Calculated properties

* gas-phase dissociative ionization e⁻ + IrCp(CO)(SMe2) → Ir(CO)(SMe2) + Cp⁺ + 2 e⁻: B2GP-PLYP-D3(BJ)//ωB97X-D3(BJ) (remark: not checked against measurements) thermochemical threshold Eth(0 K) 12.00 eV